Calculated properties

YMgCu4 (space group F-43m); r2SCAN meta-GGA; rigidity modulus 50 GPa; tensile modulus 128 GPa
In2Ti2O7 (space group C2/m); r2SCAN meta-GGA; rigidity modulus 46 GPa; tensile modulus 124 GPa
NiAs-type MnAs; r2SCAN meta-GGA; rigidity modulus 45 GPa; tensile modulus 110 GPa
Ag32Sn7ReSe32 (space group Cm); r2SCAN+rVV10; rigidity modulus 10 GPa; tensile modulus 28 GPa
ordered InSb0.5P0.5 (space group P-4m2); r2SCAN+rVV10; rigidity modulus 27 GPa; tensile modulus 69 GPa
CaZr2Ir2 (space group I4/mmm); r2SCAN meta-GGA; rigidity modulus 43 GPa; tensile modulus 113 GPa
ZrCuSiAs-type LaMnAsO (space group P4/nmm); r2SCAN meta-GGA; rigidity modulus 43 GPa; tensile modulus 108 GPa
ordered Sn0.5Ge0.5O2 (space group P2_1/c); r2SCAN meta-GGA; rigidity modulus 118 GPa; tensile modulus 301 GPa
SrCaN (space group R3m); r2SCAN meta-GGA; rigidity modulus 13 GPa; tensile modulus 35 GPa
FeO (space group C2/c); r2SCAN+U; rigidity modulus 62 GPa; tensile modulus 166 GPa; vs experiment: FeO (wüstite, Fm-3m): shear modulus 47 GPa (298 K, polycrystalline average)
Pr3SnN (space group Pm-3m); r2SCAN meta-GGA; rigidity modulus 51 GPa; tensile modulus 127 GPa
Hg7Cd8ReTe8S8 (space group P1); r2SCAN+rVV10; rigidity modulus 12 GPa; tensile modulus 34 GPa